DFT results

When Fe2TiO5 [P-1, #2] is calculated with r2SCAN+U, the total magnetic moment per atom is 0.0 μB per atom. We ran DFT-PBEsol on ScTi3Zn4 [Im-3m, #229] and found that its total magnetic moment per atom is 0.0 μB per atom. We ran DFT-r2SCAN on Sc2NF3 [R-3m, #166] and found that its total magnetic moment per atom is 0.0 μB per atom. When ordered Mg0.75Hg0.25Po [P-43m, #215] is calculated with r2SCAN+rVV10, the total magnetic moment per atom is 0.0 μB per atom. When Pb2SnTa4O13 [Cm, #8] is calculated with DFT-PBEsol, the total magnetic moment per atom is 0.0 μB per atom. We ran DFT-r2SCAN on Pt13As2S24 [C2/m, #12] and found that its total magnetic moment per atom is 0.0 μB per atom. We ran r2SCAN+D4 on 3R-CuGaO2 and found that its total magnetic moment per atom is 0.0 μB per atom. When hexagonal BaTiO3 [P63/mmc] is calculated with DFT-r2SCAN, the total magnetic moment per atom is 0.0 μB per atom. When Li3VO4 [Pmn21] is calculated with r2SCAN+rVV10, the total magnetic moment per atom is 0.0 μB per atom. When Tl12CuIn13Se26 [R3] is calculated with DFT-r2SCAN, the total magnetic moment per atom is 0.0 μB per atom. We ran DFT-r2SCAN on CsAl5S8 [I-4m2, #119] and found that its total magnetic moment per atom is 0.0 μB per atom. We ran r2SCAN+rVV10 on HgBiSb [Cm, #8] and found that its total magnetic moment per atom is 0.0 μB per atom. We ran DFT-r2SCAN on Ho2Al [Pnma, #62] (remark: 4f moments left out) and found that its total magnetic moment per atom is 0.0 μB per atom. We ran DFT-r2SCAN on InTaO3 [Fd-3m, #227] and found that its total magnetic moment per atom is 0.0 μB per atom. When Sn2SbSe [P4/mmm, #123] is calculated with DFT-r2SCAN, the total magnetic moment per atom is 0.0 μB per atom. We ran DFT-r2SCAN on LiB3O5 [P21] and found that its total magnetic moment per atom is 0.0 μB per atom.